DFT results

[DFT-r2SCAN] Zr2Pd9Hg in P4/mmm: ΔHf = -0.66 eV per atom
[DFT-PBEsol] IrTa3W2CN3 in #25: ΔHf = -0.84 eV per atom
[r²SCAN+rVV10] Pb2InTe2I in Cmcm: ΔHf = -0.46 eV per atom
[DFT-r2SCAN] MgGeO3 ilmenite: ΔHf = -2.34 eV per atom; vs experiment: MgGeO3 (phase not stated): formation enthalpy -1208.3 kJ/mol (298 K)
[DFT-r2SCAN] Nb5Ge3B in #62: ΔHf = -0.48 eV per atom
[DFT-HSE06] LaNbO4 in #14: ΔHf = -3.24 eV per atom
[DFT-r2SCAN] B20 OsSi, no spin: ΔHf = -0.38 eV per atom; vs experiment: OsSi (P213): formation enthalpy -65.2 kJ/mol (298 K)
[DFT-HSE06] HgSi2O4 in #164: ΔHf = -2.48 eV per atom
[r²SCAN+rVV10] Ca3La2Cu6 in #166: ΔHf = -0.10 eV per atom
[DFT-r2SCAN] Ti3B4F2 in P-3m1: ΔHf = -1.78 eV per atom
[DFT-r2SCAN] SrSnF6 in #148: ΔHf = -3.32 eV per atom
[r²SCAN+rVV10] Zr5PbB8Bi in #156: ΔHf = -0.88 eV per atom
[DFT-r2SCAN] CdSiAs2 in #33: ΔHf = -0.20 eV per atom; vs experiment: CdSiAs2 (I-42d): formation enthalpy -0.193 eV/atom
[r²SCAN+rVV10] Nb14C6NTe7Se7 in #143: ΔHf = -0.80 eV per atom
[DFT-PBEsol] N-melilite (Y2Si3O3N4): ΔHf = -2.19 eV per atom
[r²SCAN+rVV10] Sn(SO4)F2 in #85: ΔHf = -1.83 eV per atom